DFT results

PET-OMat-S (machine-learned potential) run on Cu2Rh4Zr5Hf in I4mm, No. 107, (110) plane strained biaxially by +1.5% (remark: without LO-TO splitting) finished: ω_max(Γ) = 199 1/cm
DFT-PBEsol run on ZrYF6 in Fm-3m, No. 225, +1% uniaxial deformation along [110] (remark: without LO-TO splitting) finished: ω_max(Γ) = 534 1/cm